Calculated properties

We ran SevenNet-0 (machine-learned potential) on TiTaO4 (P21212, No. 18) and found that its energy relative to the P21/c order is 3.099 meV/atom.